Calculated properties

We ran scalar-relativistic r2SCAN on a neutral Ar atom interacting with a neutral Sn atom in vacuum (energetically most favorable electronic state identified) and found that its energy of the next electron configuration found above the lowest (0.45 Å apart) is 0.64 eV, its energy of the next electron configuration found above the lowest (0.5 Å apart) is 0.59 eV, its energy of the next electron configuration found above the lowest (0.6 Å apart) is 0.03 eV, its energy of the next electron configuration found above the lowest (0.7 Å apart) is 0.93 eV, its energy of the next electron configuration found above the lowest (2.8 Å apart) is 0.76 eV and its energy of the next electron configuration found above the lowest (3 Å apart) is 0.50 eV. When the transition state of the gas-phase reaction Ru(tmm)(CO)2 + HOSiH2OSiH2OH → RuH(OSiH2OSiH2OH)(tmm)(CO)2 (singlet path; second reactant: a molecular model of a pair of neighbouring silanols; surface modeled: silica; tmm: trimethylenemethane) is calculated with ωB97X-D3(BJ), the magnitude of the imaginary frequency is 947 cm-1, the C-H distance (additional bond between the two reactants) is 1.82 Å, the C-H Mayer bond order (additional bond between the two reactants) is 0.13 and the total Hirshfeld charge on the first reactant's atoms is 0.28 e. When the reaction [S]* + HfCpCl3 → Cl* + [S]Hf(C5H5)Cl2* (HfCpCl3 = trichloro(cyclopentadienyl)hafnium) at a full inhibitor layer of butanethiol (bound by BuSH → C4H9* + S* + ½ H2; 2.7 per nm²) on bare W(110) surface (cell footprint 1.48 nm², gas pressure set to 10 Pa) is calculated with transition-state theory on optB88-vdW//r2SCAN+rVV10 (remark: not checked against measurements; an unconfirmed saddle; the product can fall back, so it assumes a further step that takes 1 s; the separated products may be too high; the top may be a constrained point on the way into the layer; with estimated vibrations), the log10 of the net rate per site in s⁻¹, ignoring competing reactions (150 °C) is -9.7, the log10 of the net rate per site in s⁻¹, ignoring competing reactions (250 °C) is -10.7 and the log10 of the net rate per site in s⁻¹, ignoring competing reactions (350 °C) is -11.3. We ran r2SCAN-D4//ωB97X-D3(BJ) on the gas-phase oxidative addition IrCp + H2 → IrH2Cp (remark: the same calculation in ωB97M-V missed its lab check on activation energies; a lower saddle may exist; strong spin-orbit coupling is left out) and found that its activation enthalpy at 298 K (from separated reactants, triplet path) is -0.8 kJ/mol. When the loss of one H atom from adsorbed CNH₂ to the Mo(321) surface, leaving CNH* and H* is calculated with harmonic transition-state theory on RPBE//rev-vdW-DF2, the log10 of the forward rate constant in s⁻¹ (200 °C) is 5.2, the log10 of the forward rate constant in s⁻¹ (300 °C) is 6.7, the log10 of the forward rate constant in s⁻¹ (400 °C) is 7.8 and the log10 of the backward rate constant in s⁻¹ (300 °C, per site at unit coverages) is -1.1. We ran r2SCAN ΔSCF on a F-for-C substitution complexed with interstitial F in 4H-carborundum (4H polytype, charge +2, on the C site with 4 Si at 1.89 Å, atom: F with 2 Si at 1.76 to 1.77 Å and 1 F at 2.03 Å, part of the defect) (remark: such values missed their lab check, which had only other elements) and found that its core-level F 1s binding-energy shift (relative to F on C's site at charge +1) is 0.72 eV, its initial-state part of the F 1s shift (relative to F on C's site at charge +1) is 0.38 eV and its final-state (screening) part of the F 1s shift (relative to F on C's site at charge +1) is 0.34 eV. We ran ωB97X-D3(BJ) on Ru(CO)₄ + HI → RuHI(CO)₄ (gas phase, oxidative addition) and found that its Hirshfeld charge on the Ru in the product is 0.21 e. When a free-standing 0.72 nm thick (0001) film of TaN (P-6m2) (5 atomic layers, both faces Ta-terminated, with 6.7 O atoms/nm² adsorbed in an ordered layer on the top face, 300 K, current along [1-100]) is calculated with PBEsol + non-self-consistent spin-orbit coupling on rescaled r2SCAN geometries (remark: not checked against measurements; a slightly lower magnetic state may exist), the ballistic conductance per width is 7.05 G₀/nm, the ballistic conductance per cross-sectional area is 0.761 ×10¹⁵ S/m², the ratio to the bulk's ballistic conductance per area is 40.2 and the ratio to the bulk's conductivity (at the same constant relaxation time) is 39.2. When an In atom (bonded to 5 O; to 6 O without the defect; 2.37 Å from the defect) at an O vacancy (charge 0; the missing O was bonded to 4 In; nearest metals In at 1.7 Å, In at 2.1 Å, In at 2.2 Å, In at 2.4 Å and Ga at 3.4 Å) in amorphous In-Ga-Zn oxide (In:Ga:Zn = 3:1:2) is calculated with r²SCAN (remark: not checked against measurements; a learned potential made the glass; includes a lasting rearrangement of the glass; with the core hole its sign may differ), the initial-state In 1s binding-energy shift (relative to its element's mean in the defect-free film) is 0.30 eV and the initial-state In 1s binding-energy shift (relative to the same atom without the defect) is 0.09 eV. We ran PBE0-D3(BJ)//ωB97X-D3(BJ) on the gas-phase ion-pair formation e⁻ + CF2=CFCH=CH2 → CH2CCFCF2⁺ + H⁻ + e⁻ (parent molecule: 1,1,2-trifluoro-1,3-butadiene) (remark: not checked against measurements) and found that its thermochemical threshold energy at 0 K is 11.25 eV. When a short-circuited Ir(001)/BaTiO₃(001)/Ir(001) capacitor with a tetragonal P4mm film (16 cation planes thick, ending in TiO2 below and BaO above, fcc Ir strained to fit the film, abrupt single-domain model, polarized away from the top interface) is calculated with HSE06 band edges on the r2SCAN+rVV10 line-up (remark: this method missed its lab check; carriers spilled into the film in r2SCAN+rVV10, so barriers and fields reflect a pinned band edge, not the interface), the electron barrier (interface that the polarization points away from) is 0.32 eV, the electron barrier (interface that the polarization points toward) is 0.17 eV, the hole barrier (interface that the polarization points away from) is 3.00 eV and the hole barrier (interface that the polarization points toward) is 3.16 eV. When gaseous MeNH2 (name: methylamine) is calculated with binary-encounter-Bethe (BEB) theory on Hartree-Fock orbitals with an ωB97M-V threshold (remark: not checked against measurements), the total electron-impact ionization cross section at 10 eV is 0.0379 Å², the total electron-impact ionization cross section at 12 eV is 0.284 Å², the total electron-impact ionization cross section at 15 eV is 0.679 Å², the total electron-impact ionization cross section at 20 eV is 1.82 Å², the total electron-impact ionization cross section at 30 eV is 3.65 Å² and the total electron-impact ionization cross section at 50 eV is 5.27 Å². We ran r²SCAN on a Si-for-N substitution in Ta₄N₅ (#87) (most stable of the symmetry-inequivalent sites) (remark: not checked against measurements) and found that its solution energy (against bulk Si and N2) is 5.10 eV. When an H atom (of a hydroxyl; nearest O at 1.006 and 1.50 Å; its O has Ga at 1.85 Å (which has 4 O), Ga at 2.01 Å (6 O)) at interstitial H (charge -1; as a hydroxyl; nearest metals Ga at 2.2 Å, Ga at 2.5 Å, Ga at 2.7 Å, Zn at 2.8 Å and In at 3.0 Å) in glassy InGaZnO₄ is calculated with r²SCAN (remark: such values missed their lab check, which had only other elements; a learned potential made the glass; metals trap two of the electrons, and in HSE06 such forms are almost never as stable as charge +1; includes a lasting rearrangement of the glass), the quadrupole coupling C_Q of ²H is 0.176 MHz and the field-gradient asymmetry η is 0.10. We ran r²SCAN on an O atom (bonded to 4 In; 2.96 Å from the defect) at an O vacancy holding one H (charge +1; as H on metal; the missing O was bonded to 3 In; nearest metals In at 2.0 Å, In at 2.1 Å, In at 2.2 Å, In at 3.7 Å and In at 3.7 Å) in amorphous In-Ga oxide (In:Ga = 3:1) (remark: such values missed their lab check; a learned potential made the glass) and found that its quadrupole coupling C_Q of ¹⁷O is 3.27 MHz and its field-gradient asymmetry η is 0.30. We ran optB88-vdW//rev-vdW-DF2 on the reaction Ir(cyclo[C(CH2)CHCHCHCH])(chd)* → Ir(chd)* + cyclo[C(CH2)CHCHCHCH]* on Ir(211) (chd: 1,3-cyclohexadiene) (remark: the same calculation in rev-vdW-DF2 missed its lab check; a pose with a barely broken bond is lower; an earlier saddle may be higher) and found that its activation barrier from the adsorbed reactant is 0.12 eV. When gas-phase negative ion formation via e⁻ + LuOCl → LuO + Cl⁻ is calculated with PBE0-D3(BJ)//ωB97X-D3(BJ) (remark: not checked against measurements), the thermochemical threshold energy at 0 K is 0.84 eV. We ran optB88-vdW//rev-vdW-DF2 on the dissociation step *CH₂OH → *CH₂ + *OH on the (100) facet of CoSi terminated by both Co and Si (remark: not checked against measurements) and found that its reaction energy (each species adsorbed separately) is -0.98 eV. We ran r2SCAN+rVV10 on the etch reaction AlF3(s) + Hacnac(g) → AlF2(acnac)(g) + HF(g) (acnac = 4-iminopent-2-en-2-olate) of bulk AlF3 (R-3c) and found that its overall reaction energy per atom removed is 2.35 eV. We ran ωB97M-V/SMD//B3LYP-D4 on the second intermediate in the aqueous cleavage of the Si-N bond of SiF2-NH in the ring SiF2NH(SiH2NH)2 (a cluster model of silicon nitride) by F⁻ (3 further explicit waters, etchant at 1 mol/L, associative path; at this point: adduct) and found that its Si-N Wiberg bond order (bond to the leaving group) is 0.38, its intrinsic atomic orbital charge on the central Si is 1.91 e, its intrinsic atomic orbital charge on the leaving N is -0.96 e and its Si-O Wiberg bond order (new bond) is 0.76. When Be/Si co-substituted wurtzite GaN with cation-site fractions of 16.7% Be and 16.7% Si (zero external stress, random alloy modelled by one Ga₃₂Be₈Si₈N₄₈ SQS) is calculated with r2SCAN+rVV10 (remark: this method missed its lab check), the optical permittivity perpendicular to c is 5.05 and the optical permittivity along c is 5.22. When ZrO₂:Lu,Ta (6.25 and 6.25 cat%, respectively) in the monoclinic P21/c phase (zero external stress, random alloy modelled by one Zr₂₈Lu₂Ta₂O₆₄ SQS) is calculated with HSE06 on r2SCAN+rVV10 geometries (remark: not checked against measurements), the highest filled level relative to the polar Pca21 phase's (aligned at the anions) is -0.01 eV and the lowest empty level relative to the polar Pca21 phase's (aligned at the anions) is -0.17 eV. When an O vacancy with added 2 H near the interface of amorphous HfO2 on amorphous InGaZn4O7 (5.4 Å into the amorphous HfO2 from interface 1) is calculated with r²SCAN (remark: one site in one model; the defect moves or rebonds away from this site; a lower structure may be missing; the passivant doesn't stay bonded at the defect; not checked against measurements), the binding energy (positive if bound) relative to 2 free H atoms (Fermi level at the VBM of amorphous InGaZn4O7) is 8.63 eV, the binding energy (positive if bound) relative to 2 free H atoms (Fermi level at mid-gap of amorphous InGaZn4O7) is 7.31 eV and the binding energy (positive if bound) relative to 2 free H atoms (Fermi level at the CBM of amorphous InGaZn4O7) is 5.99 eV. We ran harmonic transition-state theory on optB88-vdW//rev-vdW-DF2 on the loss of one H atom from adsorbed CH₂ICHO to the Ru(0001) surface, leaving CH₂ICO* and H* (remark: the same calculation in rev-vdW-DF2 missed its lab check on barriers; a reactant or product has no intact minimum; further bonds break past the saddle) and found that its log10 of the forward rate constant in s⁻¹ (200 °C) is 12.4, its log10 of the forward rate constant in s⁻¹ (300 °C) is 12.5, its log10 of the forward rate constant in s⁻¹ (400 °C) is 12.7 and its log10 of the reaction probability per collision from the gas (300 °C) is 0.0. When H diffusion toward the bulk at the Si-terminated NiSi₂(111) surface (2.0 H atoms per nm², from the lowest-energy site up to 2.58 Å below the surface to the lowest-energy site 2.58–5.16 Å below it, without tunneling) is calculated with RPBE + harmonic transition-state theory on rescaled rev-vdW-DF2 geometries and vibrations (remark: not checked against measurements), the log10 of the rate constant in s⁻¹ (200 °C) is 6.9, the log10 of the rate constant in s⁻¹ (300 °C) is 8.1 and the log10 of the rate constant in s⁻¹ (400 °C) is 8.9. We ran transition-state theory on rev-vdW-DF2//r2SCAN+rVV10 (no better than guessing on published processes) on the initial uptake of tetraisopropoxohafnium with no inhibitor on Cu(111) (clean) vs. a-TiO₂ (4.1 OH nm⁻²) (precursor partial pressure 10 Pa) (remark: this method missed its lab check on sticking probabilities; first steps on ideal surfaces, not a film's selectivity; one patch of a glass that a learned potential made; the limits are for a further step that takes 1 s or no time; this approach missed its lab check on selectivity; uptake on Cu(111) may be too high; uptake on TiO2 may be too high) and found that its lower limit of log10 of the uptake rate on Cu(111) over that on TiO2 (150 °C) is -2.8, its lower limit of log10 of the uptake rate on Cu(111) over that on TiO2 (250 °C) is -3.8, its lower limit of log10 of the uptake rate on Cu(111) over that on TiO2 (350 °C) is -4.4, its upper limit of log10 of the uptake rate on Cu(111) over that on TiO2 (150 °C) is 0.0, its upper limit of log10 of the uptake rate on Cu(111) over that on TiO2 (250 °C) is -0.7 and its upper limit of log10 of the uptake rate on Cu(111) over that on TiO2 (350 °C) is -1.7. We ran binary-encounter-Bethe (BEB) theory on Hartree-Fock orbitals with an ωB97M-V threshold on gaseous Y(OH)3 (name: trihydroxoyttrium) (remark: not checked against measurements; Hartree-Fock's electronic state may differ from DFT's) and found that its total electron-impact ionization cross section at 12 eV is 0.231 Å², its total electron-impact ionization cross section at 15 eV is 1.28 Å², its total electron-impact ionization cross section at 20 eV is 3.23 Å², its total electron-impact ionization cross section at 30 eV is 6.03 Å², its total electron-impact ionization cross section at 50 eV is 8.72 Å² and its total electron-impact ionization cross section at 70 eV is 9.65 Å². We ran LAK on r2SCAN geometries on an O atom (bonded to 1 In and 3 Zn at 1.94 to 2.32 Å) in amorphous In-Zn oxide (In:Zn = 1:2) (defect-free, quenched sample 2) (remark: such values missed their lab check; a learned potential made the glass) and found that its quadrupole coupling C_Q of ¹⁷O is -1.22 MHz. When the reaction MoO2Cl2 → MoO2Cl* + Cl* (dissociative adsorption) on bare Au(111) surface (1.16 nm² supercell) is calculated with RPBE//r2SCAN+rVV10 (remark: r2SCAN+rVV10 missed its lab check on barriers; a higher saddle may lie on the way; the saddle covers only a later part of the step), the activation barrier (from the adsorbed state) is 0.85 eV, the transition-state energy (relative to the separated reactants) is 1.29 eV, the reverse barrier is 0.07 eV and the overall barrier (largest rise from any state to a later one) is 1.29 eV. When a Ga atom (neighbours O at 1.83, 1.84, 1.90 and 1.91 Å; nearest metal Zn at 2.97 Å; 2.79 Å from the defect) at interstitial H (charge 0; as H on metal; nearest metals Zn at 1.8 Å, Ga at 1.9 Å, Ga at 2.8 Å, Ga at 2.8 Å and Zn at 3.1 Å) in amorphous In-Ga-Zn-O (In:Ga:Zn = 1:3:2) is calculated with HSE06 on r2SCAN geometries (remark: a learned potential made the glass; this form is never the stable one in HSE06), the net s spin on the atom (in its PAW sphere) is -0.002 electrons, the net p spin on the atom (in its PAW sphere) is -0.003 electrons and the net d spin on the atom (in its PAW sphere) is 0.000 electrons. We ran LAK on r2SCAN geometries on amorphous In-Ga-Zn oxide (In:Ga:Zn = 4:1:1) (defect-free) (remark: such values missed their lab check; a learned potential made the glass) and found that its mean size of the quadrupole coupling C_Q of ⁶⁷Zn (highest of 4 quenched samples) is 31.0 MHz, its scatter (1σ) of the mean size of the quadrupole coupling C_Q of ⁶⁷Zn (over 4 quenched samples) is 4.3 MHz, its mean size of the quadrupole coupling C_Q of ⁷¹Ga (mean over 4 quenched samples) is 15.9 MHz, its mean size of the quadrupole coupling C_Q of ⁷¹Ga (lowest of 4 quenched samples) is 13.6 MHz, its mean size of the quadrupole coupling C_Q of ⁷¹Ga (highest of 4 quenched samples) is 17.6 MHz and its scatter (1σ) of the mean size of the quadrupole coupling C_Q of ⁷¹Ga (over 4 quenched samples) is 1.6 MHz. When the reactant complex of the gas-phase ligand exchange Cu(acac)2 + SiH2Cl2 → Cu(acac)Cl + SiH2ClOC(CH3)(CHC(CH3)(O)) (doublet; acac: acetylacetonate) is calculated with r2SCAN-D4//ωB97X-D3(BJ) (remark: not checked against measurements), the enthalpy at 298 K relative to the separated reactants is -23.7 kJ/mol.